First-principles data

HSE06 on r²SCAN geometries run on amorphous InGaZnO4 of low density (4.75 g/cm³), O atom (bonded to 1 In, 1 Ga and 1 Zn; to 2 In, 1 Ga and 1 Zn without the defect; 2.95 Å from the defect) at an O vacancy (charge +2; the missing O was bonded to 1 In, 1 Ga and 2 Zn; nearest metals Zn at 1.9 Å, Ga at 2.2 Å, In at 2.6 Å, Zn at 2.7 Å and Zn at 3.0 Å) (remark: such values missed their lab check; a learned potential made the glass; includes a lasting rearrangement of the glass) finished: oxygen-17 quadrupolar coupling C_Q = 4.32 MHz
r²SCAN run on amorphous phase of In-Ga-Zn-O with 2:3:1 cation stoichiometry, O atom (bonded to 3 Ga; 3.91 Å from the defect) at an O vacancy holding one H (charge -1; as H on metal; the missing O was bonded to 1 In, 2 Ga and 1 Zn; nearest metals In at 1.6 Å, Ga at 2.0 Å, Ga at 2.1 Å, Zn at 2.7 Å and Ga at 3.5 Å) (remark: such values missed their lab check; a learned potential made the glass; it may ionize in a larger cell; metals trap two of the electrons, and in HSE06 such forms are almost never as stable as charge +1) finished: oxygen-17 quadrupolar coupling C_Q = 5.35 MHz, electric-field-gradient (EFG) asymmetry η = 0.39